Calculated properties

With HSE06, we obtain for a (112̄0)-oriented trigonal Ga₂Al₂NP₃ surface (P3m1, No. 156) (9.2 Å film) (remark: doubtful: it includes the strain energy of another functional's geometry) a surface energy of 0.4 J m⁻².